Within HSE06, orthorhombic ordered CsK$_{0.25}$Rb$_{0.75}$HgTe (P222, #16) is found to have a ΔE$_{mix}$ vs. P4222 CsRbHgTe and P4222 CsKHgTe of 2.206 meV atom⁻¹.